Simulation summary

crystal	symmetry	case	method	result
SnLi2N2	P-3m1	-	DFT-HSE06	enthalpy of formation -0.26 eV/atom
BeLi2I4	I-42m	-	r2SCAN+rVV10	crystallographic density D_x 3.83 g/cc; ΔE vs. competing phases 12 meV/atom; cohesive energy E_c 2.90 eV/atom
Ga2Ge2S5	Pna21	temperature: 300, mass of: Ge, mass: 118.7	Boltzmann equation in r2SCAN, with Ge's mass set to 118.7	coherence fraction κ_C/(κ_P + κ_C) at room temperature from r2SCAN BTE calculations with one element's mass modified 5.01 %; Γ_4ph/Γ_total of heat-carrying phonons at room temperature (r2SCAN, BTE, mass of one element changed) 4.6 %; mean free path above which phonons carry half of the heat at room temperature (Boltzmann transport equation, r²SCAN, altered mass for one element) 86.8 nm; r2SCAN phonon thermal conductivity in the a direction at room temperature from Boltzmann transport theory with one element's mass artificially altered 3.12 W/mK; b-axis lattice thermal conductivity at room temperature (BTE, r2SCAN) with the atomic mass of one element changed 2.78 W/mK; κ_ph ∥ c (300 K, phonon BTE, DFT-r2SCAN, modified mass for one element) 2.16 W/mK
CrCuF6	R-3	-	DFT-r2SCAN	elastic shear modulus 46 GPa; Young's modulus E 108 GPa
ZnBeGe2As4	I-42m	-	r2SCAN+rVV10	B_0 76 GPa
R-phase bismuth ferrite	-	-	r2SCAN+U+rVV10	lowest optical phonon frequency 83 cm⁻¹
MgSc3O	Pm-3m	(221) surface plane	DFT-r2SCAN	work function 3.61 eV
L12 SnPd3	Pm-3m	-	r2SCAN, from the Fermi surface	directionally averaged Drude plasma energy 2.21 eV
Y2MoO6	C2/c	-	DFT-r2SCAN	phonon thermal conductivity κ_ph in the direction where it is highest, from the Boltzmann equation with r2SCAN at room temperature 3.71 W/mK
Sc2Cu17	R-3m	(11-20) surface	DFT-r2SCAN	surface energy 1.52 J/m2
cadmium metaarsenate (CdAs2O6)	P-31m	-	full matrix elements in PBEsol, on HSE06's bands	electron mobility calculated with full electron–phonon matrix elements 160 cm² V⁻¹ s⁻¹
Be2Co3Lu	P6/mmm	(21-31) surface plane	DFT-r2SCAN	surface energy 2.37 J/m2
LiNb3O8	P21/c	-	DFT-r2SCAN	enthalpy of formation -2.86 eV/atom
YRh3Si2	Imma	-	DFT-r2SCAN	net spin moment 0.00 μ_B/atom
Ta5B6	Cmmm	-	derived from Eliashberg theory (on r2SCAN's linear response, with PBEsol's spin-orbit correction)	pair-breaking current density in the absence of defects 0.00 MA/cm²
GaMg2SbN4	Pc	-	r2SCAN+rVV10	orientation-averaged dn/dp -4.20 10⁻³ per GPa; maximum stress-optic coefficient 4.10 per TPa; largest longitudinal-mode acousto-optic figure of merit 2.64 10⁻¹⁵ s³/kg; highest value of the Brillouin figure n⁷p²/(ρv) 71.8 10⁻⁹ m² s/kg